DFT results

Fe$_{2}$(HPO$_{3}$)F$_{2}$ in Pnma was studied in r²SCAN+U, where its hole mass along the b-axis equals 8.5 m_e and its m$_{h}$* (∥ c) equals 21 m_e.
Bi$_{12}$FeO$_{20}$ in I222 was studied in r²SCAN+U, where its m$_{h}$* (∥ c) equals 5.8 m_e, its hole mass along the b-axis equals 6.4 m_e and its hole effective mass along the a axis equals 33 m_e.